DFT results

LaGaSc2O6 (lanthanum gallium scandium oxide) (No. 146)
functional: DFT (PBE)
elastic tensor component C33: 205.8 GPa
elastic tensor component C44: 59.91 GPa
ν_H: 0.311
longitudinal wave speed c_L in a polycrystal: 6.622 km s⁻¹
shear sound speed (polycrystalline): 3.465 km s⁻¹
elastic Debye temperature θ_D: 499.5 K

GaAl2P3 (P3m1)
functional: r2SCAN meta-GGA
elastic tensor component C33: 176.6 GPa
elastic tensor component C44: 47.95 GPa
ν_H: 0.250
Vickers hardness (empirical model): 8.143 GPa
longitudinal wave speed c_L in a polycrystal: 7.422 km s⁻¹
shear sound speed (polycrystalline): 4.285 km s⁻¹